{"compound": "interface of In0.5625Al0.125Ga0.3125As with In0.25Al0.25Ga0.5As0.75Sb0.25 grown on InP(001)", "method": "HSE06 + spin-orbit coupling", "electron barrier from In0.5625Al0.125Ga0.3125As into In0.25Al0.25Ga0.5As0.75Sb0.25 [eV]": 0.349, "hole barrier from In0.5625Al0.125Ga0.3125As into In0.25Al0.25Ga0.5As0.75Sb0.25 [eV]": -0.200, "calculated energy gap of In0.5625Al0.125Ga0.3125As [eV]": 0.771, "calculated energy gap of In0.25Al0.25Ga0.5As0.75Sb0.25 [eV]": 0.920}
{"compound": "Zr9O10", "space_group": "Cm", "method": "r2SCAN", "incompressibility [GPa]": 211}
{"compound": "rhombohedral Al2O3(0001)/trigonal MgO2H2(0001) heterojunction", "method": "r2SCAN+rVV10 with HSE06 band edges", "hole barrier from Al2O3 into MgO2H2 [eV]": 1.82, "electron barrier from MgO2H2 into Al2O3 [eV]": 3.47}
{"compound": "Lu on AlAs(001)", "method": "r2SCAN with HSE06 band edges", "remark": "this method failed a lab check: a barrier's change between two contacts on one III–V crystal; this method failed a lab check: a barrier's change between two nitrides or other such compounds on Si or Ge", "n-type Schottky barrier [eV]": 0.330, "p-type Schottky barrier [eV]": 1.66}
{"compound": "CaCo2O4", "space_group": "Cmcm, no. 63", "method": "r2SCAN", "formation enthalpy [eV atom⁻¹]": -1.79}
{"compound": "single-layer PtSe2 contacted by Ru(10-11)", "method": "r2SCAN+rVV10", "remark": "the sheet didn't stay whole", "unrelaxed separation energy per unit area [J m⁻²]": 2.15, "interlayer distance [Å]": 2.02, "contact work function [eV]": 5.04, "vacuum level (VL) shift due to the added sheet [eV]": 0.0358}
{"compound": "P63/mmc Cd(0001) on Fm-3m Be2C(111)", "method": "r2SCAN+rVV10 with HSE06 band edges", "remark": "this method failed a lab check: a barrier's change between two metals on one substrate", "n-type Schottky barrier [eV]": 1.20, "p-type Schottky barrier [eV]": 0.709}
{"compound": "scheelite-type CaZnF4(001)/pyrochlore La2Sn2O7(100) heterojunction", "method": "r2SCAN+rVV10 with HSE06 band edges", "hole barrier from CaZnF4 into La2Sn2O7 [eV]": -1.01, "electron barrier from La2Sn2O7 into CaZnF4 [eV]": 2.37}
{"compound": "cubic CdF2(110)/tetragonal CuBSe2(101) heterojunction, lattice match 2", "method": "r2SCAN+rVV10 with HSE06 band edges", "hole barrier from CdF2 into CuBSe2 [eV]": -4.03, "electron barrier from CuBSe2 into CdF2 [eV]": -1.15}
{"compound": "cubic NaCl(100)/rhombohedral CsICl2(12-32) stack", "method": "r2SCAN+rVV10", "ideal work of separation [J m⁻²]": 0.150, "shortest nearest-neighbour distance across the interface [Å]": 2.83, "dipole-induced potential shift at the interface [eV]": -0.0455}
{"compound": "cubic BaF2(110)/TiO2(101) (I4_1/amd) heterojunction", "method": "r2SCAN+rVV10 with HSE06 band edges", "hole barrier from BaF2 into TiO2 [eV]": -1.80, "electron barrier from TiO2 into BaF2 [eV]": 3.44}
{"compound": "hexagonal YGa2(10-11)/tetragonal CdGeAs2(110) stack", "method": "r2SCAN+rVV10", "shortest nearest-neighbour distance across the interface [Å]": 2.45, "dipole-induced potential shift at the interface [eV]": -0.277}
{"compound": "interface of Si0.125Ge0.875 with GaP0.5Sb0.5 grown on GaAs(110)", "method": "HSE06 + spin-orbit coupling", "remark": "this method failed a lab check: barrier for electrons", "electron barrier from Si0.125Ge0.875 into GaP0.5Sb0.5 [eV]": 0.180}
{"compound": "cubic ZnS(110)/monoclinic AlNbO4(110) stack", "method": "r2SCAN+rVV10", "ideal work of separation [J m⁻²]": 0.589, "shortest nearest-neighbour distance across the interface [Å]": 2.13, "dipole-induced potential shift at the interface [eV]": 1.01}
{"compound": "I-42d SiO2(001) on F-43m AlP(100)", "method": "r2SCAN+rVV10 with HSE06 band edges", "hole barrier from SiO2 into AlP [eV]": -3.55, "electron barrier from AlP into SiO2 [eV]": 2.01}
{"compound": "CdSe/Zn0.5Mg0.5Te on ZnTe(110)", "method": "HSE06 + spin-orbit coupling", "electron barrier from CdSe into Zn0.5Mg0.5Te [eV]": 1.58, "hole barrier from CdSe into Zn0.5Mg0.5Te [eV]": -0.560, "calculated energy gap of CdSe [eV]": 1.38, "calculated energy gap of Zn0.5Mg0.5Te [eV]": 2.40}